Simulation summary

bare W(110) slab, C atom (in C2H5; bonded to 3 H and C, and to W of the surface) of reacted ZnEt2 (split into C2H5Zn (on W) and C2H5 (on W)), surface coverage 0.88 nm⁻² | RPBE ΔSCF on r²SCAN+rVV10 geometries (remark: not checked against measurements; other products may be lower) | C 1s core-level shift vs. C bonded to 3 H and C in gaseous DEZ (adsorbate-free surface work function added) -0.67 eV
RuAl(110) (clean surface), C atom (bonded to H, 2 C and Co; one of 6 alike) of intact adsorbed CoCp2, surface coverage 1.00 nm⁻² | r²SCAN ΔSCF on r²SCAN+rVV10 geometries (remark: not checked against measurements; partly dissociated, with a bond stretched by over 18%; at best metastable, as a reacted form is lower) | C 1s CLS relative to C coordinated to 4 H in an isolated CH4 molecule, with the pre-adsorption surface work function added -1.72 eV | initial-state contribution to ΔCEBE(C 1s) w.r.t. C bonded to 4 H in an isolated CH4 molecule, with the work function φ of the adsorbate-free slab added 2.12 eV | screening contribution to the C 1s binding energy shift with respect to C bound to 4 H in gaseous CH4, with the work function of the adsorbate-free surface added -3.84 eV
Ru(0001) surface with a 1/4 ML p(2×2) oxygen adlayer in hcp hollow sites, C atom (bonded to 3 C, and to 2 Ru of the surface) of intact adsorbed benzaldehyde, surface coverage 0.99 nm⁻² | RPBE ΔSCF on r²SCAN+rVV10 geometries (remark: not checked against measurements; a bond of the surface opens) | core-level C 1s binding-energy shift (relative to C bonded to 3 C in gaseous benzaldehyde, after adding the adsorbate-free surface's work function) -1.27 eV
2×1-reconstructed Si(100) slab with both atoms of every dimer singly F-terminated, C atom (in C5H5N; bonded to H, N and C, and to Si of the surface) of reacted pyridine (inserted into a surface Si-Si bond), surface coverage 0.85 nm⁻² | PBEsol ΔSCF on r²SCAN+rVV10 geometries (remark: not checked against measurements; other products may be lower) | core-level C 1s binding-energy shift (relative to C bonded to H, N and C in gaseous pyridine) -0.12 eV
α-cristobalite SiO2(101) with 4.9 Q³ silanols/nm², C atom (in C9H23HfN3; bonded to 3 H and N; C-N 1.45 Å; one of 2 alike) of the adsorbed product of the step O-Hf(NEtMe)3* + H → O-Hf(NEtMe)2(NMeCHMe)* + H2 (earlier: Hf(NEtMe)4 binds at O-H and loses NEtMe as HNEtMe), surface coverage 0.61 nm⁻² | r²SCAN ΔSCF on r²SCAN+rVV10 geometries (remark: not checked against measurements; the product may have lower forms) | C 1s core-level shift relative to C bonded to 3 H and one N in gas-phase Hf(NEtMe)4 -0.14 eV | initial-state C 1s CLS (ref. C bound to 3 H and N in TEMAH gas) 0.29 eV | screening contribution to the C 1s binding energy shift with respect to C bound to 3 H and N in gaseous TEMAH -0.43 eV
Ir(111) with a quarter monolayer of O adsorbed at fcc hollows in a (2×2) pattern, C atom (bonded to H, 2 C and Ir; one of 7 alike) of intact adsorbed (1,3-cyclohexadiene)(methylcyclopentadienyl)iridium, surface coverage 0.98 nm⁻² | RPBE ΔSCF on r²SCAN+rVV10 geometries (remark: not checked against measurements) | core-level C 1s binding-energy shift (relative to C bonded to H, 2 C and Ir in gaseous Ir(MeCp)(chd), 1.42, 1.43 and 2.27 Å from its heavy neighbours, after adding the adsorbate-free surface's work function) 0.22 eV
bare Rh(111) slab, C atom (bonded to 3 H and Si; C-Si 1.89 Å) of intact adsorbed SiMe4, surface coverage 1.01 nm⁻² | PBEsol ΔSCF on r²SCAN+rVV10 geometries (remark: not checked against measurements) | core-level C 1s binding-energy shift (relative to C bonded to 3 H and Si in gaseous SiMe4, after adding the adsorbate-free surface's work function) -1.28 eV
4H-SiC, Zr at the Si position (Zr_Si), 4H polytype, charge 0, on the Si site with 4 C at 1.88 to 1.89 Å, atom: C with 4 Si at 1.91 to 1.93 Å and 1 Zr at 3.01 Å, 3.0 Å from the defect | r²SCAN ΔSCF (remark: such values missed their lab check) | C 1s XPS chemical shift vs. the equivalent site in the defect-free crystal 0.23 eV | C 1s core-level binding energy shift relative to the average over C sites in the perfect crystal 0.25 eV | initial-state term of ΔEB(C 1s) (defective minus perfect crystal, same site) 0.35 eV | screening contribution to the C 1s binding-energy shift with respect to the corresponding site in the pristine crystal -0.12 eV